First-principles data

Calculations on the gas-phase ion-pair formation e⁻ + Ru(cod)(CO)3 → Ru(cod)(CO)2⁻ + CO⁺ + e⁻ (cod: 1,5-cyclooctadiene) with PBE0-D3(BJ)//ωB97X-D3(BJ) (remark: not checked against measurements) yield a thermochemical threshold energy at 0 K of 14.35 eV.
With PBE0-D3(BJ)//ωB97X-D3(BJ), we obtain for the gas-phase ion-pair formation e⁻ + B(iPr)Cl2 → B(iPr)Cl⁺ + Cl⁻ + e⁻ (remark: not checked against measurements) a thermochemical threshold energy at 0 K of 8.16 eV.
Calculations on the appearance of Cl⁺ from gaseous AlCl₃(NH₃) under electron impact (co-products: AlCl₂(NH₃) + 2 e⁻) with r²SCAN-D4//ωB97X-D3(BJ) (remark: not checked against measurements) yield a thermochemical threshold energy at 0 K of 18.28 eV.
Calculations on the gas-phase EI fragmentation CH₂FCH=CH₂ + e⁻ → [H]⁺ + CHFCHCH₂ + 2e⁻ (parent molecule: 3-fluoropropene) with CCSD(T)//ωB97X-D3(BJ) yield a thermochemical threshold energy at 0 K of 17.19 eV.
Calculations on the gas-phase dissociative electron attachment e⁻ + Pd(OAc)2 → Pd(OAc) + OAc⁻ with ωB97M-V//ωB97X-D3(BJ) (remark: not checked against measurements) yield a thermochemical threshold energy at 0 K of 0.16 eV.
With PBE0-D3(BJ)//ωB97X-D3(BJ), we obtain for the gas-phase ion-pair formation e⁻ + SnF4(NHMe2) → SnF3(NHMe2)⁺ + F⁻ + e⁻ (remark: not checked against measurements) a thermochemical threshold energy at 0 K of 8.78 eV.
Calculations on the gas-phase dissociative electron attachment e⁻ + SnH(OMe) → SnH⁻ + OCH3 with B2GP-PLYP-D3(BJ)//ωB97X-D3(BJ) (remark: not checked against measurements) yield a thermochemical threshold energy at 0 K of 2.24 eV.
With CCSD(T)//ωB97X-D3(BJ), we obtain for the gas-phase dissociative ionization e⁻ + SiMe2Br → SiMeBr + CH3⁺ + 2 e⁻ (remark: not checked against measurements) a thermochemical threshold energy at 0 K of 12.16 eV.
Calculations on the gas-phase ion-pair formation e⁻ + Ag(Me-amd) → Ag⁺ + Me-amd⁻ + e⁻ (Me-amd: N,N'-dimethylacetamidinato) with r²SCAN-D4//ωB97X-D3(BJ) (remark: not checked against measurements) yield a thermochemical threshold energy at 0 K of 8.00 eV.
With ωB97M-V//ωB97X-D3(BJ), we obtain for the gas-phase ion-pair formation e⁻ + Ga(CH2Ph)Cl2 → Ga(CH2Ph)Cl⁺ + Cl⁻ + e⁻ (remark: not checked against measurements) a thermochemical threshold energy at 0 K of 7.47 eV.
Calculations on gas-phase negative ion formation via e⁻ + PdF₃ → PdF₂⁻ + F with ωB97M-V//ωB97X-D3(BJ) (remark: not checked against measurements) yield a thermochemical threshold energy at 0 K of -1.76 eV.
Calculations on the gas-phase dissociative electron attachment e⁻ + BMe2(O2CH) → BMe(O2CH)⁻ + CH3 with B2GP-PLYP-D3(BJ)//ωB97X-D3(BJ) (remark: not checked against measurements) yield a thermochemical threshold energy at 0 K of 2.75 eV.
With CCSD(T)//ωB97X-D3(BJ), we obtain for the gas-phase ion-pair formation e⁻ + SnH3(tBu) → SnH3⁻ + tBu⁺ + e⁻ (remark: not checked against measurements) a thermochemical threshold energy at 0 K of 7.51 eV.
Calculations on As–Cl bond scission on electron attachment to gas-phase AsCl giving As⁻ and neutral Cl with PBE0-D3(BJ)//ωB97X-D3(BJ) (remark: not checked against measurements) yield a thermochemical threshold energy at 0 K of 2.44 eV.
Calculations on the gas-phase dissociative electron attachment e⁻ + Ir(C5Me5)(CO) → Ir(CO)⁻ + C5Me5 with PBE0-D3(BJ)//ωB97X-D3(BJ) (remark: not checked against measurements; a ground state's spin is unsure) yield a thermochemical threshold energy at 0 K of 2.11 eV.
Calculations on the gas-phase dissociative ionization e⁻ + Mo(CO)(N2) → Mo(N2) + CO⁺ + 2 e⁻ with r²SCAN-D4//ωB97X-D3(BJ) (remark: not checked against measurements; a ground state's spin is unsure; a ligand is only loosely held, with no true bond) yield a thermochemical threshold energy at 0 K of 15.48 eV.